{"compound": "Ca4CoNi2C5", "space_group": "C2/m", "method": "r2SCAN+rVV10", "largest atomic moment [μB]": 1.44, "magnetisation [T]": 0.00, "lead of parallel spins over the best other order [meV per magnetic atom]": -155}